WC predicts that UCo2Ge2 (space group #139) (remark: doubtful: the cells may be in different spin or electronic states, so their differences needn't come from the stated change) has a net magnetic moment μ of 0.00 μB per atom.

PBEsol+SOC predicts that NpAl3 (space group #221) has a net magnetic moment μ of 0.00 μB per atom.

LDA gives HfCr2N (space group #8) a net magnetic moment μ of 0.32 μB per atom.

r2SCAN predicts that MnPd5As (space group #123) (-1% biaxial strain in the (001) plane) (remark: not the ground state) has a net magnetic moment μ of 0.00 μB per atom.

SCAN predicts that Mn3PtNi2 (space group #65) (remark: not the ground state) has a net magnetic moment μ of 2.27 μB per atom.

LDA gives MnAu5 (space group #59) a net magnetic moment μ of 0.70 μB per atom.

PBEsol predicts that MnNiZn6 (space group #225) (remark: not the ground state) has a net magnetic moment μ of 0.25 μB per atom.

LDA predicts that Ta2Co3Ir (space group #166) has a net magnetic moment μ of 0.28 μB per atom.

WC gives RhNi3Cu4 (space group #139) a net magnetic moment μ of 0.18 μB per atom.

r2SCAN predicts that LaMnPtGe2 (space group I-4m2) has a net magnetic moment μ of 0.00 μB per atom.

HSE03 predicts that Cu4MnTe4 (space group I-42m) has a net magnetic moment μ of 0.40 μB per atom.

TPSS gives Y2Ir2Co (space group Immm) (at 15 GPa) a net magnetic moment μ of 0.23 μB per atom.

MS-PBEl predicts that CsRbRhCl4Br2 (space group #119) has a net magnetic moment μ of 0.11 μB per atom.

r2SCAN+rVV10 gives Y2NiO4 (space group #139) (on the lattice of La2NiO4) a net magnetic moment μ of 0.00 μB per atom.

PBEsol gives CsCuCoS2 (space group #119) (+4.5% uniaxial strain along [001]) a net magnetic moment μ of 0.53 μB per atom.

SCAN+rVV10 gives Li14Mn2O9 (space group #147) a net magnetic moment μ of 0.40 μB per atom.

LDA predicts that Fe2NiPd (space group P4/nmm) has a net magnetic moment μ of 1.52 μB per atom.

PBEsol predicts that Ti2Si2O7 (space group #12) (+2.25% uniaxial strain along [010]) has a net magnetic moment μ of 0.18 μB per atom.

r2SCAN gives W6CoMn2Ni3 (space group #99) a net magnetic moment μ of 0.38 μB per atom.

HSE06 gives NpOs2Si2 (space group #139) a net magnetic moment μ of 0.76 μB per atom.

LAK predicts that WCo2Ni (space group #139) (at 5 GPa) has a net magnetic moment μ of 0.00 μB per atom.

PBEsol predicts that Ca4Mn4P4CN3 (space group #107) has a net magnetic moment μ of 0.28 μB per atom.

r2SCAN gives FeMnPt3Ni (space group #99) (at 2 GPa) (remark: not the ground state) a net magnetic moment μ of 1.48 μB per atom.

r2SCAN gives ZrRuCo4 (space group #216) (-2% biaxial strain in the (001) plane) a net magnetic moment μ of 1.22 μB per atom.

PBEsol gives BaFe2As4O14 (space group #15) (on the lattice of BaFe2P4O14) a net magnetic moment μ of 0.48 μB per atom.

r2SCAN gives Co3Sn2AgIn2 (space group #160) (on the lattice of Co3Ni2AgIn2) a net magnetic moment μ of 0.21 μB per atom.

HSE06 predicts that K2VCl3F (space group #71) (spins ferromagnetic) has a net magnetic moment μ of 0.43 μB per atom.

r2SCAN predicts that MnAg2Sn (space group Fm-3m) has a net magnetic moment μ of 1.08 μB per atom.

PBEsol gives B20 manganese monosilicide (+1.5% uniaxial strain along [001], other dimensions held) a net magnetic moment μ of 0.47 μB per atom. When unstrained MnSi (P213) is measured, the saturation moment per atom is 0.2 μB (magnetization measurement).

PBE0 gives RbFeGaF6 (space group P312) (+1.2% shear strain between [0001] and [1-100]) a net magnetic moment μ of 0.44 μB per atom.

PBEsol gives Mg2FeIr4Ge3 (space group P-4m2) a net magnetic moment μ of 0.29 μB per atom.

optPBE-vdW gives Nb4W2CoNi (space group R-3m) (+2% biaxial strain in the (0001) plane) a net magnetic moment μ of 0.11 μB per atom.